First-principles data

At the rev-vdW-DF2 level, Ni(cyclo[CCHCHCHCH])(CH2CHCH2) adsorbed on Al-terminated Ni2Al3(10-11) (remark: an adsorbate's ring lies on the surface, and has nearly left its metal) shows a shortest adsorbate-to-substrate Ni–Al bond distance of 2.31 Å, a shortest adsorbate-to-substrate C–Al bond distance of 2.07 Å, a longest Ni-C bond length in the adsorbate of 2.15 Å and a longest C-C bond length in the adsorbate of 1.44 Å.